Computed values

r2SCAN gives an O atom (bonded to 3 In and 1 Zn; 3.92 Å from the defect) at interstitial H (charge -1; as H on metal; nearest metals In at 1.9 Å, In at 2.0 Å, Zn at 3.3 Å, Zn at 3.3 Å and Ga at 3.3 Å) in amorphous InGaZnO4 (remark: not checked against measurements; a learned potential made the glass; usually not the lowest form at this charge; without the cell's charged background, about 0.2 eV higher per unit of positive charge; with the core hole its sign may differ) an initial-state O 1s core-level binding energy shift relative to the O average in the defect-free film of -0.61 eV and an O 1s binding energy shift in the initial-state approximation, relative to the same atom without the defect of -0.10 eV.